formula  space group  system  theory  remark  result
CoNi2Sb  P4/mmm  neutral antimony vacancy, 32-atom simulation cell  r2SCAN+rVV10  -  density of states within about 0.4 eV of the Fermi level 0.678 states/eV per atom; spin polarisation near the Fermi level -26.19 %; net spin moment of the cell 16.66 μB; largest spin moment on one atom 1.746 μB
AsIn3P2  C2  (100) face, 6.3 Å thin film  GW (G₀W₀@r2SCAN)  -  calculated band gap 1.7 eV
magnesium sulphide  Pmmn  neutral sulfur vacancy (site 1 of 2), 72-atom host supercell, S-rich regime  SevenNet-l3i5 (machine-learned potential)  -  defect formation energy 4.3 eV
SiGe  Fmmm  (100) surface, 13.7 Å film, hydrogen-capped  HSE06  -  electron affinity 3.6 eV
InZnZr2  -  thin (100)-oriented layer, approximately 11 Å in thickness, {110}-oriented with respect to the parent tetragonal axes  HSE06  -  calculated band gap 0.0 eV
MoPt5  Cmmm  (100) face, 7.8 Å thin film  PBEsol  -  calculated band gap 0.0 eV
GePbSi5Sn  Cm  -  PET-OMAD-S (machine-learned potential)  -  energy of formation 0.2 eV/atom
SrCa3O12  C2  -  PBEsol  -  mean electron mass 1.45 m_e
NbRhNi  Amm2  (010) surface, 3.6 Å film  MACE-MPA-0 (machine-learned potential)  -  surface energy 2.1 J/m2
MgSr5  -  thin (10-10)-oriented layer, approximately 12 Å in thickness, {11-20}-oriented in the parent hexagonal frame, barium in place of the outermost strontium  PBEsol  -  work function 2.5 eV
BaMnO6Pt  P312  neutral interstitial oxygen, 27-atom simulation cell  r2SCAN  -  net spin moment of the cell 5 μB; largest spin moment on one atom 2.386 μB
Sc3Co2RhPt6  C2/m  -  MACE-MPA-0 (machine-learned potential)  -  bulk modulus 188 GPa
As5LaY4  C2/m  (100) face, 11.9 Å thin film  BLYP  doubtful: it includes the strain energy of another functional's geometry  surface energy 1.4 J/m2
ScZr4N5  I4/m  -  PBEsol  -  lowest optical phonon at the zone centre (negative if imaginary) 181.3 cm⁻¹
Co12Ta3Ti  Immm  -  PBEsol  -  volume 12 Å³/atom
Al5CdGa5O16  Cm  neutral oxygen vacancy (site 1 of 12), 27-atom cell, chemical potentials of the pure elements  LDA  doubtful: it includes the strain energy of another functional's geometry  defect formation energy 4.5 eV